DFT results

- Pb4Hg3S6Se in R3m: PBEsol conduction-band effective mass 0.11 m0
- C22H14N2 in P21/c, no. 14, at a pressure of 1 GPa: rVV10 conduction-band effective mass 1.32 m0
- C22H12N2O2S in P-1, no. 2, at a pressure of 4 GPa: r2SCAN+D3(BJ) (remark: doubtful: the cell isn't fully relaxed) conduction-band effective mass 3.57 m0
- AlVO4 in Cmcm: r2SCAN (remark: doubtful) conduction-band effective mass 2.40 m0
- ZrSn2S4Se2 in Cm, no. 8, uniaxial strain ∥ [010]: +1.6%: LAK conduction-band effective mass 0.79 m0
- Ag2Zn2AlGaS6 in P1, no. 1: PBEsol conduction-band effective mass 0.17 m0
- Cu2GaAlS4 in I-4, no. 82, uniaxial strain ∥ [110]: -1.5%: r2SCAN conduction-band effective mass 0.23 m0
- C7H5As in Pc: LDA conduction-band effective mass 2.30 m0
- scheelite-type strontium molybdate(VI), at a pressure of 4 GPa: r2SCAN conduction-band effective mass 2.65 m0
- RbAgC2N2 in R-3m, no. 166: LDA (remark: doubtful: it relaxed to a cell whose proportions differ from the given one's by over 8%) conduction-band effective mass 0.71 m0
- silver bismuth ditelluride (AgBiTe2) in R3m, no. 160: optPBE-vdW conduction-band effective mass 0.46 m0
- CsAsF4 in C2: SCAN+rVV10 conduction-band effective mass 1.37 m0